First-principles data

tetragonal Al$_3$Nb (I4/mmm), D022 structure, in compression along [001], other stresses relaxed by r²SCAN -> d$_{min}$(Nb–Al) at peak stress (neighbor pairs of the unstrained lattice) 2.72 angstrom, length of the longest original Nb–Al bond at the stress maximum 2.83 angstrom, d$_{min}$(Al–Al) at peak stress (neighbor pairs of the unstrained lattice) 2.72 angstrom, length of the longest original Al–Al bond at the stress maximum 2.83 angstrom